Simulation summary

Calculations on a Ga DB (N_3 back-bonds) with added Cl near the SiO₂/GaN(11̄00) interface (0.6 angstroms inside the GaN from interface 1) with HSE06 (remark: one site in one model; a metastable level; a lower structure may be missing; this method missed its lab check) yield a (+1/0) charge transition level above the VBM of GaN of 0.21 eV. Calculations on an N vacancy near the interface of a Si₃N₄ layer on the polar faces of GaN (N-face (0001̄) GaN/a-Si₃N₄ interface 2, 1.4 Å into the Si₃N₄) with HSE06 (remark: one site in one model; this method missed its lab check) yield a (+1/-1) charge transition level above the VBM of GaN of 2.75 eV. With r2SCAN, we obtain for a Ga vacancy near the interface of Al2O3 on GaN(0001) (3.4 Å into the GaN from interface 1, the Ga face, (0001), of GaN against Al2O3) (remark: one site in one model; a metastable level in HSE06; the same calculation in HSE06 missed its lab check) a (0/-1) charge transition level above the VBM of GaN of 1.07 eV, a (-1/-2) charge transition level above the VBM of GaN of 1.34 eV and a (-2/-3) charge transition level above the VBM of GaN of 1.18 eV. With HSE06, we obtain for a near-interface V_Ga at Al₂SiO₅/GaN(0001) (in GaN, 0.8 Å from interface 1 (GaN (0001), Ga face, against Al₂SiO₅), 3 N + 1 O neighbours) (remark: one site in one model; this method missed its lab check) a (+1/-1) charge transition level above the VBM of GaN of 1.36 eV, a trap depth below the GaN conduction band edge, +1/-1 transition of 1.85 eV, a (+1/-1) charge transition level above the a-Al₂SiO₅ VBM of 2.14 eV, a (+1/-1) charge transition level below the CBM of amorphous Al₂SiO₅ of 3.57 eV, a (-1/-2) charge transition level above the VBM of GaN of 1.88 eV and a trap depth below the GaN conduction band edge, -1/-2 transition of 1.34 eV.